hydrogen interstitial (H_i) in a-InGaZnO4 quenched at a rate of 270 K/ps, sample-averaged
functional: HISS
remark: a learned potential made the glass; the activation energy is too high, to judge by measurements
Em (long-range, from the deepest site), q = +1: 1.49 eV

α-quartz silica, B_Si-H_i complex, charge +1, spin 1/2, about C1 symmetry, nucleus: O with 1 B at 1.37 Å and 1 Si at 1.63 Å, 2.38 Å from the atom with the most spin
functional: HSE06
remark: HSE06, which gave the structure, may spread the hole too far
l = 1 component of the spin population in the atom's PAW sphere: 0.021 electrons